Q: What does PBEsol+SOC give for the (311) surface of L12 FePd3 (Pm-3m) (3.5 Å film)?
A: The net spin moment is 1.1 μB per atom.